{"compound": "TiI4 adsorbed on Si-terminated C54-TiSi2(111) precovered with 5.9 I per nm²", "system": "1.36 nm² cell", "method": "optB88-vdW//rev-vdW-DF2", "remark": "the same calculation in rev-vdW-DF2 missed its lab check on clean surfaces; the layer has a lower arrangement that the search missed", "adsorbate binding energy (negative = attractive) [eV]": -0.80}
{"compound": "rutile germania", "system": "Fe_Ge, M_tot = 3 μ_B at q = +1, M_tot = 2 μ_B at q = 0", "method": "r²SCAN", "remark": "one charge would lose its carrier to a band; from an extrapolated curve; such barriers missed their lab check, and real ones can be far lower", "electron capture barrier from Marcus theory (initial charge state +1) [eV]": 1.71, "E_b (Marcus), hole capture, q = 0 [eV]": 0.20}
{"compound": "zircon-type hafnium orthosilicate", "system": "P_Si-F_O associate, charge +1, spin 1/2, about Cs symmetry, nucleus: Hf with 7 O at 2.09 to 2.26 Å and 1 F at 2.22 Å, 3.52 Å from the atom with the most spin", "method": "r2SCAN on HSE06 geometries", "remark": "this charge is never the stable one; the isotropic part lacks core polarization", "isotropic hyperfine coupling constant of ¹⁷⁷Hf [MHz]": 16.1, "¹⁷⁷Hf anisotropic hyperfine parameter b (A∥ = a + 2b) [MHz]": 1.56}
{"compound": "reaction intermediate of Pt(CH2CHCH2)2 + AlH3 → PtH(CH2CHCH2) + AlH2(CH2CHCH2) (ligand exchange, gas phase)", "system": "singlet state, after bond formation but before bond cleavage", "method": "PBE0-D3(BJ)//ωB97X-D3(BJ)", "remark": "not checked against measurements", "298 K enthalpy referenced to the isolated reactants [kJ/mol]": -138.4}
{"compound": "bare (110)-oriented molybdenum surface", "system": "O atom (bonded to C; one of 3 alike) of intact adsorbed Cr(CO)6, adsorbed at an areal density of 0.89/nm²", "method": "PBEsol ΔSCF on r2SCAN+rVV10 geometries", "remark": "not checked against measurements; a charge-transfer final state, so the main line may lie higher", "O 1s binding energy shift relative to O bonded to C in gas-phase Cr(CO)6 (work function of the adsorbate-free surface added) [eV]": -2.39}
{"compound": "Co (cobalt)", "space_group": "P63/mmc, No. 194", "system": "under (0001)[2-1-10] shear, all other stress components relaxed", "method": "RPBE", "true stress in shear at 1.4% strain [GPa]": 1.27, "true stress in shear at 3.5% strain [GPa]": 3.09, "true stress in shear at 7% strain [GPa]": 5.65, "true stress in shear at 10.5% strain [GPa]": 7.30}
{"compound": "the reaction Co(CO)3(NO)* → Co(CO)3* + NO* on Co/Si-terminated CoSi(100) precovered with 2.6 N(CH3)2 per nm²", "system": "1.17 nm² cell", "method": "r2SCAN+rVV10//rev-vdW-DF2", "remark": "the same calculation in rev-vdW-DF2 missed its lab check on clean surfaces' barriers; a pose with a barely broken bond is lower; an adsorbed state may be short-lived; it may split as it lands; the layer rearranges into a higher form than its reference, and a lower one may exist; no saddle, as the path falls straight to the products; the slab's lower magnetic state isn't used", "proposed-path barrier height above the adsorbed initial state [eV]": 0.02}
{"compound": "bulk SiGe (F-43m) in which 1.56% of the silicon sites are occupied by manganese (impurity density 3.7×10²⁰ cm⁻³)", "system": "neutral dopants arranged periodically in an ordered alloy, fixed undoped r2SCAN cell, without spin-orbit interaction", "method": "r²SCAN", "remark": "not checked against measurements; its carriers are neither clearly free nor bound; the valence band edge is ill-defined", "average minority-spin Mn d-level energy in the conduction band above the valence-band edge [eV]": 1.56, "bottom of the minority-spin Mn d level in the conduction band above the valence band edge [eV]": 1.05, "E_top(Mn d, minority spin, in CB) − E_VBM [eV]": 1.94, "occupation of the minority-spin Mn d state in the CB [%]": 0.0, "localisation on Mn of the minority-spin Mn d level resonant in the conduction band [%]": 42}
{"compound": "W in place of one Si atom 5.0 Å below the Si/Ti-terminated TiSi(210) surface", "system": "axes b < c < a", "method": "BEEF-vdW on rescaled rev-vdW-DF2 geometries", "remark": "the same calculation in rev-vdW-DF2 missed its lab check on pure metals", "E_f(W_Si) with respect to solid W and Si [eV]": 3.25}
{"compound": "amorphous oxide of In and Zn in the atomic ratio 2:1", "system": "In atom (with a share of the trapped electrons; neighbours O at 2.08, 2.25, 2.36 and 2.49 Å; nearest metal Zn at 2.76 Å; 1.8 Å from the defect) at an O vacancy with one H 4.4 Å away (charge -1; as H on metal; the missing O was bonded to 2 In and 2 Zn; the metals nearest to the vacant site are In at 1.8 Å, In at 2.0 Å, Zn at 2.2 Å, Zn at 3.2 Å and In at 3.5 Å)", "method": "LAK on r2SCAN geometries", "remark": "such values missed their lab check, which had only other elements; a learned potential made the glass; the structure isn't a minimum in HSE06; it may ionize in a larger cell; metals trap two of the electrons, and in HSE06 such forms are almost never as stable as charge +1", "quadrupole coupling constant C_Q of ¹¹⁵In [MHz]": -260, "EFG asymmetry parameter η": 0.56}
{"compound": "BaF2 (barium fluoride)", "space_group": "Fm-3m, No. 225", "system": "fluorite, sheared on the (111) plane in the [11-2] direction, all other stresses relaxed to zero", "method": "r²SCAN", "relative volume change at 1.4% shear strain [%]": 0.0, "relative volume change at 3.5% shear strain [%]": 0.0, "relative volume change at 7% shear strain [%]": -0.1, "relative volume change at 10.5% shear strain [%]": -0.2, "relative volume change at 14% shear strain [%]": -0.2, "relative volume change at 17.5% shear strain [%]": -0.3}
{"compound": "Re_Hf-doped HfS2 (P-3m1) at 2.08% site fraction, 3.1×10²⁰ Re/cm³", "system": "bulk layered host at its undoped r2SCAN+rVV10 lattice constants, regularly spaced neutral dopants, without spin-orbit effects", "method": "TASK on r2SCAN+rVV10 geometries", "remark": "not checked against measurements", "doping-induced valence band edge shift (aligned at the host cores) [eV]": 0.001, "Bloch character retained by the valence band edge [%]": 99, "percentage contribution of rhenium to the valence band maximum (VBM) [%]": 0.3, "E_v(minority spin) − E_v(majority spin) [eV]": 0.003, "E_C(doped) − E_C(undoped) with the host cores aligned [eV]": -0.044, "fraction of spectral weight preserved at the conduction band edge [%]": 52}
{"compound": "diamond cubic Si", "space_group": "Fd-3m", "system": "Ge on Si's site next to Pt on Si's site, net spin 0 μB at charge +2 and 1 μB at charge +1", "method": "r²SCAN", "remark": "the pair isn't bound at some charges; one charge would lose its carrier to a band; such barriers missed their lab check, and real ones can be far lower", "classical activation energy for hole capture at charge +1, from the CC diagram [eV]": 0.03}
{"compound": "loss of one H atom from adsorbed CH3OH to the Ru(10-15) surface, leaving CH3O* and H*, at an oxygen precoverage of 8.9 atoms per nm²", "system": "surface cell area 1.35 nm²", "method": "RPBE//rev-vdW-DF2", "remark": "not checked against measurements; the layer rearranges into a higher form than its reference, and a lower one may exist; the search may have missed a lower arrangement of the layer", "energy change of the surface reaction, each species adsorbed on its own [eV]": 0.44}
{"compound": "polar orthorhombic (space group No. 29) HfO2 co-substituted with Y (12.5% of cation sites) and Ti (6.25% of cation sites) plus compensating O-site vacancies (3.12% of O sites)", "system": "no applied stress, one quasirandom Hf26Y4Ti2O62 supercell, single-domain homogeneous reversal, Pbcm-mediated, O crossing from one side of the cation planes to the other", "method": "r2SCAN+rVV10", "remark": "this method missed its lab check; the polar phase is strongly distorted; real films switch at far lower fields", "forward-switching intrinsic E_c, from the steepest gradient of the energy–polarization path [MV/cm]": 16.7, "intrinsic E_c from the steepest slope of the path (backward) [MV/cm]": 26.7}
{"compound": "OsAl", "space_group": "Pm-3m, No. 221", "system": "freestanding 0.64 nm (110) film, 3-atomic-layer film with current flowing along [001] at 300 K", "method": "PBEsol + non-self-consistent spin-orbit coupling on rescaled r2SCAN geometries", "remark": "not checked against measurements", "Sharvin conductance per width G_Sh/W at a Fermi-level offset of -0.2 eV [G₀/nm]": 7.76, "Sharvin conductance per width G_Sh/W at a Fermi-level offset of -0.1 eV [G₀/nm]": 8.45, "Sharvin conductance per width G_Sh/W at a Fermi-level offset of +0.1 eV [G₀/nm]": 8.44, "Sharvin conductance per width G_Sh/W at a Fermi-level offset of +0.2 eV [G₀/nm]": 7.53}
{"compound": "zinc blende ZnSe", "space_group": "F-43m, No. 216", "system": "Li_Zn-Al_Zn associate, charge state 0", "method": "r²SCAN", "remark": "such values missed their lab check, which had only other elements", "Se 3d E_B(defective) − E_B(pristine) in the initial-state picture for an atom 1.4 Å from the defect centre [eV]": -0.10, "initial-state contribution to the Se 3d XPS binding-energy shift from the pristine crystal, averaged over 2 atoms 3.1 Å from the defect centre [eV]": 0.33, "initial-state contribution to the Se 3d XPS binding-energy shift from the pristine crystal, averaged over 2 atoms 3.2 Å from the defect centre [eV]": -0.52, "initial-state contribution to the Zn 2p XPS binding-energy shift from the pristine crystal, averaged over 4 atoms 3.5 Å from the defect centre [eV]": 0.01, "initial-state Se 3d ΔBE referenced to the defect-free host (1 atom, distance to defect center 4.2 Å, algebraic minimum over 2 nonequivalent sites at that distance) [eV]": -0.58, "Se 3d BE shift vs. defect-free bulk in the initial-state approximation (single atom 4.2 Å from the defect centre, higher-valued of 2 environments at this distance) [eV]": 0.38}
{"compound": "gas-phase protolysis Cu(dmap)2 + CH3OH → Cu(CH3O)(dmap) + Hdmap", "system": "Hdmap: 1-dimethylamino-2-propanol, dmap: 1-dimethylamino-2-propoxide", "method": "ωB97X-D3(BJ)", "ΔS of reaction at 1 bar and 298 K [J/(mol K)]": 53.6, "ΔZPVE from reactants to products [kJ/mol]": -1.7}
{"compound": "the reaction PtI* → Pt* + I* on Pt(111)", "method": "harmonic transition-state theory on rev-vdW-DF2", "remark": "this method missed its lab check on barriers", "200 °C forward rate constant, log10(k/s⁻¹)": 8.3, "300 °C forward rate constant, log10(k/s⁻¹)": 9.0, "400 °C forward rate constant, log10(k/s⁻¹)": 9.5, "common logarithm of the rate constant of the back reaction in s⁻¹ per site, at 300 °C and unit coverages": 10.0}
{"compound": "2×1-reconstructed Ge(100) slab with both atoms of every dimer singly H-terminated", "system": "Si atom (in C4H12NSi; bonded to 2 H and N, and to Ge of the surface) of the adsorbed product of the step Ge-H* + SiH2(NEt2)2 → Ge-SiH2(NEt2)* + HNEt2, adsorbed at an areal density of 0.78/nm²", "method": "r2SCAN on r2SCAN+rVV10 geometries", "remark": "the product may have lower forms", "ground-state QTAIM charge of Si [e]": 2.30, "QTAIM charge of Si in the presence of the core hole, including the hole's charge [e]": 1.50, "adsorbate Bader electron gain in the core-hole state (overstates charge transfer)": 0.75}
{"compound": "reaction RuCp2* → Ru(cyclo[CCHCHCHCH])(Cp)* + H* on Al/Ru-terminated RuAl(110)", "method": "harmonic transition-state theory on optB88-vdW//rev-vdW-DF2", "remark": "the same calculation in rev-vdW-DF2 missed its lab check on barriers; an adsorbate's ring lies on the surface, and has nearly left its metal", "common logarithm of the rate constant of the back reaction in s⁻¹ per site, at 300 °C and unit coverages": -6.1}
{"compound": "splitting of CH2CH2NCH2* into C2H4* and CH2N* on the Ni2Al3(10-11) surface with aluminum as the outermost layer", "method": "r2SCAN+rVV10//rev-vdW-DF2", "remark": "not checked against measurements", "energy change of the surface reaction, each species adsorbed on its own [eV]": -0.89}
{"compound": "monoclinic HfO2(010) between TiN(001) electrodes", "system": "O atom (bonded to 2 Hf at 2.01 to 2.04 Å and 1 Ti at 2.14 Å; 3.0 Å from the defect's centre; 2.1 Å into the monoclinic HfO2(010) from the electrode's outer plane) at Al on Hf's site (3.3 Å into the monoclinic HfO2(010) from the electrode's outer plane) in a stack", "method": "r²SCAN", "remark": "one small model of the interface; the stack has a lower, rebuilt form", "ground-state QTAIM charge of O [e]": -1.33, "screening charge (electrons gained) on the core-hole atom in bands within roughly 1 eV of E_F": -0.01}
{"compound": "zinc blende cadmium telluride", "system": "Va_Cd, M_tot = 0 μ_B at q = 0, M_tot = 1 μ_B at q = -1", "method": "DD-r2SCAN", "remark": "one charge is never the lowest (negative U)", "ε(−/0) − E_v [eV]": 0.60, "E_c − ε(−/0) [eV]": 1.20}
{"compound": "amorphous oxide of Ga and Zn in the atomic ratio 2:1", "system": "O atom (bonded to 3 Ga at 1.86 to 1.92 Å), quenched sample no. 8, free of defects", "method": "LAK on r2SCAN geometries", "remark": "such values missed their lab check; a learned potential made the glass", "oxygen-17 quadrupolar coupling C_Q [MHz]": 5.86}
{"compound": "monoclinic hafnia", "space_group": "P21/c, No. 14", "system": "Nb_Hf-Ba_Hf associate, ground-state configuration in each charge state", "method": "HSE", "remark": "the pair may not be bound; the supercell may bias an open shell's anisotropy; not checked against measurements", "formation energy shift per percent of tensile biaxial (001) strain, q = -3, at E_F = E_V [meV/%]": -509, "formation energy change per unit tensile strain under [100] uniaxial stress, q = -3, E_F at the valence band maximum [meV/%]": -243}
{"compound": "Nb4N3", "space_group": "I4/mmm", "system": "interstitial F, another low site, F next to 6 Nb and 5 N, 1.90 Å from the nearest ideal Nb site", "method": "r²SCAN", "nearest F–Nb separation [angstrom]": 2.21, "nearest F–N separation [angstrom]": 2.66}
{"compound": "reaction AlI3* → AlI2* + I* on Al/Sc-terminated Al3Sc(111) precovered with 2.5 (MeCp) per nm²", "system": "surface cell area 2.03 nm²", "method": "RPBE//rev-vdW-DF2", "remark": "the surface itself rearranges; may include a further rebuilding of the surface; the clean surface's cell may differ in width", "coverage-induced shift of the transition-state energy from its clean-surface value, both relative to the gas phase [eV]": 1.62}
{"compound": "ZrO2 (polar orthorhombic, No. 29) doped with Ba and Mo on 3.12% and 3.12% of the cation sites respectively", "system": "unstressed, one Zr30BaMoO64 SQS, uniform polarization inversion, polar → tetragonal → reversed polar", "method": "r2SCAN+rVV10", "remark": "not checked against measurements", "switching barrier E_b [meV per formula unit]": 26.0, "energy difference between the reversed and initial states at fixed dopant positions [meV per formula unit]": -13.7, "spontaneous polarization P_s (half the switched charge along c) [μC/cm2]": 51.5}
{"compound": "In_2 on single-layer MoTe2", "system": "minimum-energy configuration found, non-reacted with the surface", "method": "GGA-PBEsol", "remark": "the same calculation in r2SCAN+rVV10 missed its lab check", "energy released per atom when isolated adatoms aggregate into the cluster (positive if exothermic) [eV]": 0.19, "detachment energy of one atom to an isolated adatom [eV]": 0.37, "energy released per atom on forming the adsorbed cluster from free gas-phase atoms (positive if exothermic) [eV]": 1.48}
{"compound": "amorphous Ta2O5 with 4.7 OH per nm²", "system": "Al atom (in AlCl2; bonded to 2 Cl, and to 3 O of the surface) of the adsorbed product of the step O-H* + AlCl3 → O-AlCl2* + HCl, coverage 0.79 per nm²", "method": "PBEsol ΔSCF on r2SCAN+rVV10 geometries", "remark": "its lab check passed, but had no case like this; one small patch, and a learned potential made the glass; the surface is metastable, as it has a lower form; its calibration, in a metal, may not carry over; the product may have lower forms", "E_B(Al 2p3/2) (adsorbate-free surface E_vac = 0, calibrated to one experimental line) [eV]": 78.93}
{"compound": "α-cristobalite SiO2(101) with 4.9 single silanols per nm²", "system": "band of the bend of OH bonded to Hf and Si (the lower in wavenumber of 2 such; one mode per cell) at the reacting site before the step Hf-O-H* + ZnEt2 → Hf-O-ZnEt* + C2H6 (earlier: HfCl4 binds at O-H and loses Cl as HCl, then H2O replaces the grafted group's Cl with OH, releasing HCl (three times)), 1.6 nm² cell", "method": "GGA-PBEsol", "remark": "not checked against measurements; less sure, as it couples to atoms that were held; rough, from few k-points", "I_IR per cell (in-plane, x + y) [km/mol]": 120}